Crystal  Case  Method  Remark  Thermodynamic threshold energy at 0 K [eV]
the gas-phase dissociative ionization e⁻ + Cu(OMe)2 → Cu(OMe) + OCH3⁺ (rearranged) + 2 e⁻  -  r2SCAN-D4//ωB97X-D3(BJ)  not checked against measurements; the double hybrid and the other functionals disagree  10.46
B(SiCl₃)Cl⁻ + Cl dissociation channel of electron attachment to an isolated B(SiCl₃)Cl₂ molecule  -  CCSD(T)//ωB97X-D3(BJ)  not checked against measurements; a ground state's spin is unsure  3.26
gas-phase dissociative electron attachment e⁻ + PEt3 → PEt2⁻ + C2H5  -  ωB97M-V//ωB97X-D3(BJ)  not checked against measurements  2.26
CHI₂⁻ + Cl dissociation channel of electron attachment to an isolated CHClI₂ molecule  -  PBE0-D3(BJ)//ωB97X-D3(BJ)  not checked against measurements  1.27
gas-phase ion-pair formation e⁻ + MgEt(NH2) → MgEt⁺ + NH2⁻ + e⁻  -  ωB97M-V//ωB97X-D3(BJ)  not checked against measurements  9.33
formation of the TiF₂(NH₂)⁺/F⁻ ion pair in electron collisions with free TiF₃(NH₂) molecules  -  ωB97M-V//ωB97X-D3(BJ)  not checked against measurements  10.52
gas-phase dissociative ionization e⁻ + SnH2(NMe2) → SnH(NMe2)⁺ + H + 2 e⁻  -  ωB97M-V//ωB97X-D3(BJ)  not checked against measurements  9.22
gas-phase SnF₄⁺ production via e⁻ + SnF₄(PH₃) → SnF₄⁺ + PH₃ + 2e⁻  -  ωB97M-V//ωB97X-D3(BJ)  not checked against measurements  14.55
Ir(CO)⁻ formation from gaseous Ir(C₂H₄)(CO) by electron-induced dipolar dissociation with loss of C₂H₄⁺  -  PBE0-D3(BJ)//ωB97X-D3(BJ)  not checked against measurements; includes a large, rough spin-orbit shift  10.78
gas-phase EI fragmentation InO₂ + e⁻ → [InO]⁺ (ion–neutral complex) + O + 2e⁻  -  PBE0-D3(BJ)//ωB97X-D3(BJ)  not checked against measurements  11.20
gas-phase dissociative electron attachment e⁻ + ZnH(NHtBu) → ZnH + NHtBu⁻  -  PBE0-D3(BJ)//ωB97X-D3(BJ)  not checked against measurements  2.59
CH⁻ + CF fragmentation channel in DEA to gaseous C₂HF  parent molecule: fluoroacetylene  CCSD(T)//ωB97X-D3(BJ)  not checked against measurements  6.23
O⁺ fragment ion production via e⁻ + IrOBr₄ → IrBr₄ + O⁺ + 2e⁻ in the gas phase  -  PBE0-D3(BJ)//ωB97X-D3(BJ)  not checked against measurements; a ground state's spin is unsure  16.85
gas-phase dissociative ionization e⁻ + TiCp(OH)3 → TiCp(OH)2⁺ + OH + 2 e⁻  -  ωB97M-V//ωB97X-D3(BJ)  not checked against measurements  10.69
gas-phase dissociative ionization e⁻ + Al(iPr)2 → Al(iPr)⁺ + iPr + 2 e⁻  -  CCSD(T)//ωB97X-D3(BJ)  not checked against measurements  8.77
gas-phase ion-pair formation e⁻ + SnH3(OSiMe3) → SnH3⁻ + OSiMe3⁺ (rearranged) + e⁻  -  ωB97M-V//ωB97X-D3(BJ)  not checked against measurements  8.12
the gas-phase dissociative electron attachment e⁻ + ZnMe(nPr) → Zn(nPr)⁻ + CH3  -  CCSD(T)//ωB97X-D3(BJ)  not checked against measurements  2.29
the gas-phase ion-pair formation e⁻ + TiF(NH3) → TiF⁻ + NH3⁺ + e⁻  -  CCSD(T)//ωB97X-D3(BJ)  not checked against measurements; a ground state's spin is unsure  10.00
gas-phase dissociative electron attachment e⁻ + MoCpF → MoCp + F⁻  -  PBE0-D3(BJ)//ωB97X-D3(BJ)  not checked against measurements  3.16
gas-phase dissociative electron attachment e⁻ + AsH2(NHMe) → AsH2⁻ + NHMe  -  ωB97M-V//ωB97X-D3(BJ)  not checked against measurements  1.30
the gas-phase dissociative electron attachment e⁻ + GaCl3(NMe3) → GaCl2(NMe3)⁻ + Cl  -  r2SCAN-D4//ωB97X-D3(BJ)  not checked against measurements  2.37
gas-phase NH₂⁺ formation via e⁻ + Zr(NH₂)₂ → Zr(NH₂) + NH₂⁺ + 2e⁻  -  PBE0-D3(BJ)//ωB97X-D3(BJ)  not checked against measurements; a ground state's spin is unsure  15.42
the gas-phase dissociative ionization e⁻ + GaMe3(NCMe) → GaMe3⁺ + MeCN + 2 e⁻  NCMe: acetonitrile  PBE0-D3(BJ)//ωB97X-D3(BJ)  not checked against measurements  8.87
dissociative electron attachment to gas-phase BOBr yielding Br⁻ and BO  -  CCSD(T)//ωB97X-D3(BJ)  not checked against measurements  1.05